PET-OMat-S (machine-learned potential) gives orthorhombic Al₈LaCa (Cmmm, #65) a compression modulus of 62 GPa. vdW-DF-C09 predicts that orthorhombic Zr₂Hf₃CN₄ (Immm, #71) ((001) in-plane biaxial strain of +3.6%, no out-of-plane cell relaxation) has an electronic DOS in a window of about ±0.2 eV centered on the Fermi energy of 0.300 states/eV per atom.